{"formula": "SrNi2Al3", "sg": "#63", "xc": "r2SCAN meta-GGA", "remark": "metallic, and in good metals electrons carry most of the heat", "Pugh ratio (K/G)": 1.73, "longitudinal elastic wave velocity (v_l) [km s⁻¹]": 5.93, "transverse speed of sound [km s⁻¹]": 3.39, "average speed of sound [km s⁻¹]": 3.76, "Debye temperature T_D [K]": 434, "κ_ph,min [W m⁻¹ K⁻¹]": 1.1}
{"formula": "K2Bi2SeS3", "sg": "P1", "xc": "HSE06 hybrid DFT", "computed E_g [eV]": 1.9}